Simulation summary

Compound; System; Theory; Remark; Result
m-HfO₂; nearest-neighbor V_O–S_O pair, charge -1, spin 1/2, on the O site with 3 Hf at a mean 2.08 Å and the O site with 3 Hf at a mean 2.08 Å, about C1 symmetry, nucleus: S with 4 Hf at 2.37 to 3.03 Å and 1 O at 2.72 Å, part of the defect, 2.37 Å from the atom with the most spin; r2SCAN on HSE06 geometries; "this charge is never the stable one; the isotropic part lacks core polarization"; "A_iso(³³S) -1.15 MHz; anisotropic ³³S hyperfine parameter b (A∥ = a + 2b) 0.65 MHz"
protolytic elimination of HCl from GeCl(OH)₃ + H₂O to form Ge(OH)₄ in the gas phase; -; PW6B95-D3(BJ)//ωB97X-D3(BJ); -; ΔH of reaction at 298 K 26.4 kJ/mol